Relaxed structures from a DFT study of S on P's site at the P core of the 90° Shockley partial in InP (F-43m)

They can include metastable forms and reference structures, such as a clean host or a free molecule. Learned potentials proposed many of the starting structures, and made any amorphous part.

The defect in the dipole's cell (In288P287S, charge +1), relaxed in r2SCAN:
576
Lattice="20.4103 -20.5032 0.021 22.9027 20.5032 -0.0398 0 0 16.707" pbc="T T T"
P 11.417 -10.669 0.019
P 21.134 -7.265 0.002
P 28.299 -7.267 0.003
In 8.952 -6.363 0.015
In 23.543 -6.402 0.001
In 30.698 -6.44 0.025
P 30.776 -3.868 0.013
P 37.699 -3.931 0.003
P 8.853 -3.81 0.014
P 23.69 -3.84 -0.003
In 3.967 -2.978 0.005
In 18.928 -2.986 -0.003
In 26.095 -2.967 -0.008
P 19.363 -0.452 -0.008
In 1.112 0.426 0.001
In 8.186 0.407 0.034
P 36.87 2.92 0.005
P 22.07 2.989 -0.01
In 17.375 3.901 -0.005
In 24.481 3.868 -0.011
P 17.44 6.445 0.005
P 24.595 6.421 -0.006
P 31.89 6.359 0.023
In 19.829 7.282 -0.004
In 27.008 7.274 0.004
In 34.314 7.258 0.001
P 12.646 9.791 -0.014
P 19.841 9.833 0.004
P 27.051 9.831 -0.006
In 15.04 10.624 0.032
In 22.235 10.693 -0.009
In 29.468 10.692 0.009
P 22.185 13.251 -0.015
P 29.441 13.25 -0.015
In 17.394 14.02 -0.002
In 24.588 14.106 -0.021
In 19.648 17.486 -0.03
P 3.534 -0.441 0.065
P 15.006 13.177 0.089
In 14.544 0.594 0.195
In 31.811 3.803 0.173
In 33.179 -3.107 0.294
P 33.934 -0.621 0.928
In 12.054 0.596 1.463
P 36.01 -0.628 1.752
P 12.754 -3.718 1.927
In 12.674 -6.295 2.029
P 30.045 -0.503 2.011
In 25.38 0.444 1.995
In 40.856 0.447 2.044
P 11.424 3.039 2.012
In 6.755 3.895 2.03
In 13.785 3.942 2.046
In 9.063 7.279 2.029
In 23.23 17.51 2.05
P 22.845 20.056 2.046
P 17.62 -17.509 2.089
In 20.037 -16.647 2.092
P 19.91 -14.095 2.091
P 27.08 -14.061 2.066
In 15.038 -13.258 2.1
In 22.319 -13.242 2.09
P 15.037 -10.684 2.093
P 22.283 -10.685 2.087
P 29.446 -10.681 2.077
In 31.856 -9.904 2.089
In 10.216 -9.759 2.115
In 17.466 -9.821 2.095
In 24.683 -9.825 2.088
P 31.842 -7.363 2.095
P 17.517 -7.256 2.099
P 24.717 -7.268 2.087
P 10.233 -7.177 2.1
In 19.943 -6.404 2.093
In 27.116 -6.428 2.087
P 27.222 -3.867 2.078
P 5.224 -3.815 2.106
P 20.097 -3.844 2.097
In 36.518 -3.148 2.105
In 22.52 -2.969 2.081
In 29.616 -3.049 2.1
In 7.648 -2.913 2.14
In 15.281 -2.927 2.058
P 15.906 -0.44 2.116
P 22.944 -0.428 2.059
In 4.785 0.431 2.13
In 18.277 0.426 2.107
P 4.39 2.976 2.069
P 18.506 2.983 2.083
P 25.708 2.992 2.061
In 35.55 3.738 2.089
In 28.155 3.829 2.079
In 20.896 3.854 2.084
P 35.511 6.325 2.072
P 21.003 6.411 2.086
P 28.243 6.393 2.078
P 13.839 6.476 2.081
In 30.673 7.241 2.132
In 16.243 7.262 2.094
In 23.4 7.282 2.086
P 16.243 9.81 2.116
P 23.436 9.84 2.083
P 30.709 9.818 2.09
In 18.634 10.659 2.094
In 25.844 10.702 2.082
P 18.586 13.213 2.096
P 25.813 13.261 2.072
In 20.973 14.082 2.077
In 28.228 14.13 2.077
P 20.842 16.639 2.06
In 34.223 -6.547 2.224
P 33.041 2.878 2.24
P 7.238 -0.376 2.251
P 34.168 -4.002 2.415
In 32.335 0.414 2.667
P 12.32 -0.418 3.854
In 28.822 0.424 4.044
In 37.097 0.429 4.001
In 11.647 -2.882 4.087
P 26.442 -0.441 4.132
P 39.568 -0.44 4.058
P 14.922 2.973 4.12
P 7.874 3.104 4.141
In 39.293 3.844 4.131
In 10.265 3.938 4.111
P 10.254 6.481 4.119
P 24.44 16.648 4.142
In 19.642 17.522 4.135
P 21.225 -17.519 4.179
In 23.628 -16.661 4.182
P 16.278 -14.102 4.18
P 23.504 -14.107 4.178
In 25.9 -13.253 4.172
In 18.702 -13.244 4.179
P 11.422 -10.675 4.194
P 18.677 -10.686 4.177
P 25.851 -10.7 4.174
In 28.248 -9.876 4.17
In 13.837 -9.761 4.172
In 21.092 -9.831 4.176
P 21.138 -7.273 4.175
P 28.246 -7.333 4.176
P 13.862 -7.18 4.151
In 30.657 -6.6 4.19
In 16.313 -6.362 4.183
In 23.542 -6.405 4.173
In 9.032 -6.234 4.192
P 30.641 -4.072 4.17
P 37.706 -3.905 4.207
P 16.432 -3.8 4.19
P 23.683 -3.848 4.168
P 9.068 -3.63 4.197
In 3.941 -2.989 4.184
In 18.898 -2.964 4.179
In 26.086 -2.99 4.164
P 3.54 -0.447 4.174
P 19.362 -0.433 4.235
In 1.139 0.434 4.151
In 14.716 0.401 4.193
In 21.79 0.437 4.179
P 29.357 2.945 4.182
P 22.088 2.988 4.165
P 36.85 2.972 4.15
In 17.309 3.831 4.163
In 24.502 3.859 4.155
P 17.406 6.39 4.181
P 24.616 6.42 4.164
P 31.882 6.353 4.24
In 19.799 7.249 4.173
In 34.31 7.247 4.167
In 12.651 7.286 4.169
In 27.031 7.284 4.166
P 12.639 9.827 4.176
P 19.827 9.805 4.178
P 27.081 9.851 4.163
In 15.047 10.611 4.213
In 22.221 10.676 4.171
In 29.502 10.733 4.172
P 22.176 13.234 4.164
P 29.512 13.313 4.156
In 17.394 14.039 4.19
In 24.577 14.094 4.157
In 31.842 3.778 4.33
P 15.025 13.154 4.267
In 8.361 0.587 4.38
In 32.925 -3.13 4.494
P 32.251 -0.637 5.134
In 10.846 0.588 5.652
P 30.172 -0.632 5.953
P 36.122 -0.503 6.138
In 40.826 0.433 6.147
In 29.579 -3.129 6.241
In 25.355 0.46 6.249
P 11.43 3.038 6.175
In 20.888 3.84 6.249
In 13.82 3.857 6.223
In 28.125 3.859 6.244
P 13.833 6.414 6.239
In 9.064 7.274 6.221
P 25.804 13.242 6.242
In 20.973 14.091 6.249
In 28.219 14.106 6.238
P 20.837 16.652 6.226
In 23.226 17.522 6.227
P 22.852 20.072 6.193
P 17.6 -17.518 6.26
In 20.021 -16.66 6.266
P 19.902 -14.104 6.269
P 27.08 -14.067 6.274
In 22.313 -13.251 6.268
In 15.076 -13.214 6.267
P 15.054 -10.652 6.255
P 22.276 -10.693 6.267
P 29.447 -10.681 6.261
In 31.851 -9.882 6.29
In 10.217 -9.758 6.279
In 17.483 -9.81 6.263
In 24.675 -9.831 6.26
P 17.53 -7.253 6.256
P 24.704 -7.277 6.264
P 31.843 -7.338 6.302
P 10.233 -7.176 6.277
In 27.106 -6.454 6.266
In 19.954 -6.403 6.262
In 12.674 -6.295 6.263
P 27.188 -3.898 6.263
P 5.205 -3.845 6.261
P 20.105 -3.848 6.256
P 12.743 -3.714 6.269
In 36.508 -3.053 6.277
In 22.526 -2.977 6.259
In 7.616 -2.92 6.263
In 15.249 -2.91 6.3
P 6.993 -0.434 6.314
P 22.953 -0.438 6.264
In 4.626 0.425 6.296
In 18.119 0.432 6.308
P 4.38 2.982 6.256
P 18.484 2.978 6.255
P 25.691 3.004 6.254
In 6.755 3.886 6.256
In 35.639 3.853 6.277
P 20.999 6.401 6.258
P 28.233 6.416 6.261
P 35.559 6.41 6.252
In 16.226 7.244 6.271
In 23.4 7.268 6.25
In 30.659 7.272 6.302
P 16.239 9.795 6.298
P 23.434 9.827 6.255
P 30.703 9.841 6.268
In 18.632 10.645 6.266
In 25.843 10.684 6.25
P 18.594 13.198 6.267
In 34.234 -6.534 6.37
P 15.66 -0.374 6.417
P 33.22 2.942 6.426
P 34.191 -3.985 6.49
In 33.847 0.467 6.822
P 10.574 -0.435 8.028
In 29.122 0.436 8.191
In 37.366 0.403 8.166
In 25.894 -13.203 8.347
P 25.87 -10.653 8.35
In 13.847 -9.792 8.35
In 28.275 -9.823 8.347
P 13.896 -7.226 8.327
In 16.337 -6.392 8.35
P 16.485 -3.84 8.345
In 26.098 -2.963 8.344
In 11.272 -2.901 8.26
P 19.364 -0.451 8.345
P 39.748 -0.455 8.279
P 26.643 -0.433 8.262
In 21.765 0.441 8.33
P 36.878 2.937 8.341
P 7.931 2.982 8.322
P 22.072 2.99 8.343
P 29.392 2.977 8.311
P 15.001 3.107 8.335
In 10.292 3.893 8.275
In 17.375 3.901 8.348
In 24.484 3.868 8.338
In 39.296 3.857 8.321
P 10.252 6.441 8.302
P 24.598 6.421 8.347
In 12.653 7.247 8.327
In 19.83 7.282 8.348
In 27.014 7.271 8.349
In 34.306 7.265 8.338
P 12.646 9.791 8.341
P 27.053 9.829 8.346
In 22.236 10.693 8.343
P 22.185 13.25 8.338
P 29.442 13.25 8.337
In 17.392 14.02 8.35
In 24.589 14.105 8.331
P 24.458 16.661 8.314
In 19.642 17.491 8.322
P 21.216 -17.522 8.356
In 23.616 -16.658 8.361
P 16.282 -14.089 8.358
P 23.509 -14.099 8.357
In 18.706 -13.234 8.359
P 11.419 -10.661 8.373
P 18.676 -10.675 8.357
In 21.092 -9.822 8.356
P 21.137 -7.262 8.356
P 28.3 -7.266 8.356
In 8.953 -6.362 8.368
In 23.545 -6.4 8.354
In 30.699 -6.436 8.378
P 30.78 -3.865 8.364
P 37.696 -3.932 8.352
P 8.854 -3.81 8.368
P 23.694 -3.838 8.35
In 3.968 -2.978 8.358
In 18.929 -2.985 8.351
P 3.534 -0.441 8.418
In 1.112 0.427 8.354
In 8.185 0.407 8.387
P 17.44 6.444 8.358
P 31.885 6.365 8.389
P 19.841 9.833 8.357
In 15.039 10.624 8.387
In 29.47 10.691 8.355
P 15.005 13.176 8.443
In 14.544 0.594 8.549
In 31.862 3.789 8.454
In 33.181 -3.09 8.644
P 33.934 -0.613 9.258
In 12.054 0.596 9.816
P 36.009 -0.634 10.089
P 12.755 -3.717 10.282
In 25.383 0.444 10.343
P 17.623 -17.509 10.439
In 20.038 -16.647 10.446
P 19.911 -14.095 10.445
P 27.081 -14.06 10.42
In 15.041 -13.256 10.446
In 22.32 -13.241 10.444
P 15.038 -10.682 10.445
P 22.284 -10.685 10.441
P 29.446 -10.679 10.431
In 31.856 -9.901 10.443
In 17.468 -9.82 10.447
In 24.684 -9.823 10.442
P 31.843 -7.359 10.449
P 24.719 -7.267 10.441
In 19.945 -6.404 10.446
In 27.117 -6.425 10.44
In 12.675 -6.293 10.382
P 27.225 -3.864 10.432
In 22.521 -2.968 10.434
In 29.619 -3.045 10.447
In 15.281 -2.926 10.412
P 30.05 -0.498 10.362
P 22.946 -0.427 10.412
In 40.854 0.446 10.389
P 4.39 2.977 10.423
P 11.424 3.04 10.366
P 18.506 2.983 10.436
P 25.705 2.992 10.417
In 35.556 3.743 10.418
In 28.148 3.832 10.413
In 6.755 3.896 10.384
In 13.786 3.942 10.4
In 20.896 3.855 10.436
P 35.512 6.329 10.413
P 21.003 6.411 10.439
P 28.24 6.396 10.434
P 13.839 6.476 10.435
In 9.063 7.28 10.383
In 16.243 7.262 10.447
In 23.4 7.282 10.436
P 23.436 9.84 10.435
P 30.706 9.832 10.447
In 18.634 10.659 10.447
In 25.844 10.702 10.432
P 18.587 13.213 10.448
P 25.813 13.261 10.424
In 20.973 14.083 10.429
In 28.229 14.13 10.428
P 20.841 16.64 10.41
In 23.229 17.51 10.401
P 22.844 20.056 10.398
In 10.217 -9.755 10.466
P 17.518 -7.255 10.452
P 10.233 -7.173 10.455
P 5.224 -3.815 10.459
P 20.098 -3.843 10.45
In 36.517 -3.15 10.453
In 7.648 -2.912 10.493
P 15.906 -0.44 10.47
In 4.785 0.431 10.483
In 18.277 0.426 10.461
In 30.664 7.26 10.467
P 16.244 9.809 10.47
In 34.223 -6.542 10.577
P 7.238 -0.376 10.605
P 33.044 2.882 10.605
P 34.166 -3.997 10.766
In 32.347 0.418 10.996
P 12.32 -0.418 12.208
In 37.098 0.413 12.321
In 11.646 -2.882 12.441
P 39.571 -0.441 12.407
In 28.824 0.414 12.393
P 21.227 -17.519 12.533
In 23.63 -16.66 12.536
P 16.274 -14.106 12.531
P 23.506 -14.106 12.532
In 25.902 -13.251 12.526
In 18.7 -13.246 12.532
P 11.422 -10.675 12.547
P 18.675 -10.688 12.53
P 25.854 -10.697 12.528
In 28.251 -9.871 12.523
In 13.838 -9.762 12.523
In 21.091 -9.832 12.53
P 21.138 -7.274 12.528
P 28.25 -7.326 12.53
P 13.862 -7.181 12.504
In 30.662 -6.589 12.543
In 16.313 -6.363 12.536
In 23.542 -6.405 12.526
In 9.032 -6.232 12.546
P 30.648 -4.057 12.524
P 16.432 -3.801 12.543
P 23.683 -3.848 12.521
In 3.941 -2.989 12.537
In 18.898 -2.965 12.532
In 26.086 -2.99 12.517
P 3.54 -0.447 12.527
P 26.44 -0.439 12.485
In 1.139 0.434 12.502
In 14.716 0.401 12.547
In 21.789 0.437 12.53
P 29.335 2.946 12.544
P 14.922 2.973 12.473
P 22.085 2.988 12.519
P 36.848 2.958 12.483
P 7.874 3.105 12.494
In 17.309 3.831 12.516
In 39.302 3.841 12.481
In 10.265 3.939 12.464
In 24.497 3.86 12.508
P 17.406 6.39 12.534
P 24.612 6.421 12.518
P 10.255 6.482 12.473
In 19.8 7.249 12.526
In 34.323 7.25 12.503
In 12.652 7.287 12.522
In 27.024 7.29 12.515
P 12.639 9.829 12.529
P 19.827 9.806 12.531
P 27.078 9.855 12.517
In 22.221 10.677 12.523
In 29.497 10.741 12.527
P 22.176 13.234 12.516
P 29.51 13.318 12.512
In 17.396 14.038 12.542
In 24.577 14.094 12.51
P 24.44 16.648 12.494
In 19.645 17.52 12.486
P 37.707 -3.905 12.556
P 9.067 -3.629 12.552
P 19.361 -0.433 12.588
In 31.767 3.85 12.569
P 31.879 6.393 12.6
In 15.048 10.612 12.566
P 15.026 13.155 12.619
In 8.361 0.588 12.733
In 32.934 -3.12 12.848
P 32.24 -0.603 13.492
In 10.846 0.589 14.006
P 30.166 -0.625 14.317
P 36.155 -0.498 14.487
In 40.827 0.43 14.498
P 11.43 3.038 14.528
P 22.853 20.072 14.545
P 17.599 -17.521 14.614
In 20.023 -16.661 14.619
P 19.901 -14.105 14.622
P 27.081 -14.066 14.627
In 22.312 -13.251 14.621
In 15.073 -13.227 14.62
P 15.047 -10.664 14.608
P 22.275 -10.693 14.621
P 29.448 -10.679 14.615
In 31.852 -9.879 14.643
In 10.218 -9.76 14.634
In 17.478 -9.818 14.616
In 24.675 -9.832 14.613
P 17.527 -7.259 14.61
P 24.704 -7.276 14.617
P 10.232 -7.178 14.631
In 27.106 -6.453 14.62
In 19.951 -6.406 14.615
In 12.673 -6.297 14.617
P 20.103 -3.851 14.609
P 27.189 -3.896 14.617
P 5.204 -3.844 14.616
P 12.742 -3.715 14.623
In 29.58 -3.129 14.597
In 36.517 -3.062 14.631
In 22.524 -2.979 14.612
In 7.615 -2.919 14.617
P 22.95 -0.439 14.617
In 4.626 0.425 14.65
In 25.351 0.459 14.601
P 4.381 2.982 14.61
P 18.483 2.977 14.609
P 25.683 3.004 14.608
In 20.886 3.841 14.603
In 35.73 3.849 14.625
In 6.756 3.887 14.61
In 13.82 3.857 14.576
In 28.107 3.872 14.6
P 13.833 6.415 14.592
P 20.998 6.401 14.612
P 28.222 6.424 14.616
P 35.539 6.389 14.605
In 16.227 7.244 14.624
In 9.065 7.275 14.574
In 23.397 7.269 14.605
P 23.432 9.828 14.609
P 30.7 9.848 14.624
In 18.633 10.645 14.62
In 25.841 10.686 14.606
P 18.594 13.198 14.621
P 25.803 13.244 14.597
In 20.974 14.09 14.602
In 28.217 14.108 14.594
P 20.837 16.651 14.579
In 23.227 17.521 14.58
P 31.844 -7.335 14.655
In 34.236 -6.533 14.722
In 15.249 -2.911 14.654
P 6.993 -0.433 14.667
In 18.119 0.432 14.662
In 30.641 7.284 14.666
P 16.24 9.795 14.651
P 34.194 -3.98 14.843
P 15.659 -0.375 14.77
S 33.229 2.924 14.788
In 33.867 0.368 15.201
P 10.575 -0.435 16.382
In 37.38 0.387 16.536
In 11.272 -2.902 16.613
P 39.76 -0.458 16.635
P 26.632 -0.435 16.617
In 29.109 0.421 16.555
In 10.292 3.893 16.628
P 21.216 -17.523 16.71
In 23.616 -16.659 16.714
P 16.275 -14.095 16.714
P 23.509 -14.1 16.71
In 18.702 -13.238 16.712
In 25.893 -13.204 16.7
P 18.672 -10.679 16.711
P 25.87 -10.654 16.703
In 13.846 -9.797 16.705
In 21.089 -9.825 16.709
In 28.274 -9.824 16.7
P 13.894 -7.231 16.68
In 16.335 -6.395 16.703
P 16.484 -3.843 16.699
In 21.763 0.441 16.684
P 7.932 2.982 16.676
P 29.379 2.966 16.654
P 15 3.107 16.688
In 39.3 3.853 16.676
P 10.252 6.441 16.655
In 12.654 7.247 16.68
P 24.457 16.661 16.668
